Calculated properties

Task: estimate the SevenNet-l3i5 (machine-learned potential) result for VCo2PdSi2 [P2_1/m, no. 11].
Answer: ΔH_f -0.57 eV/atom

Q: What does DFT-r2SCAN give for Sc3C2Br [P-3m1]?
A: The ΔH_f is -1.14 eV/atom.

Q: What does r2SCAN+D4 give for NaSb [F-43m, no. 216] (remark: doubtful: it includes the strain energy of another functional's geometry)?
A: The ΔH_f is 0.61 eV/atom.
Measurements on NaSb (monoclinic, P21/c) find a formation enthalpy of -15.8 kcal/mol (298 K).

Task: estimate the PET-OMAD-S+D3(BJ) (machine-learned potential) result for Hf3Si3N8 [P-6, no. 174].
Answer: ΔH_f -1.31 eV/atom

Task: estimate the DFT-PBEsol result for Zr2N [P4_2/mnm, no. 136].
Answer: ΔH_f -1.41 eV/atom

Task: estimate the PBE+U result for Ba2CoSO6 [C2, no. 5].
Answer: ΔH_f -2.16 eV/atom

Q: What does DFT-PBEsol give for ZrC [P6_3/mmc, no. 194] (optimized from the NiAs prototype)?
A: The ΔH_f is -0.37 eV/atom.
In experiments on ZrC (Fm-3m), the formation enthalpy is -47 kcal/mol (single crystal, 298.15 K).

Task: estimate the DFT-PBEsol result for RuNi3SiGe3 [Pm, no. 6].
Answer: ΔH_f -0.42 eV/atom

Task: estimate the RPBE result for W2Ru3 [R-3m].
Answer: ΔH_f 0.16 eV/atom

Task: estimate the DFT-PBE result for CeTi2Sn2Sb [P4mm].
Answer: ΔH_f -0.26 eV/atom

Task: estimate the PBE+U result for CrFe2F9 [P-3m1, no. 164].
Answer: ΔH_f -2.79 eV/atom

Task: estimate the MACE-MPA-0 (machine-learned potential) result for HfWN2 [P-6m2, no. 187].
Answer: ΔH_f -0.85 eV/atom